Calculated properties

HSE06 ΔSCF on r2SCAN+rVV10 geometries run on (101) surface of α-cristobalite SiO2 with a single-silanol density of 4.9 nm⁻², surface O atom (bonded to H and Si, and to Zr of the adsorbate; level with the adsorbate-free surface's top heavy atom) beside the adsorbed product of the step O-ZrCl3* + NH3 → O-ZrCl2(NH2)* + HCl (earlier: ZrCl4 binds at O-H and loses Cl as HCl), coverage 0.61 per nm² (remark: its lab check passed, but had no case like this; the product may have lower forms) finished: binding energy Eb of the oxygen 1s level with respect to the vacuum level of the surface without adsorbates (calibrated to one measured line) = 539.50 eV, ΔEB(O 1s) relative to the substrate line = 1.55 eV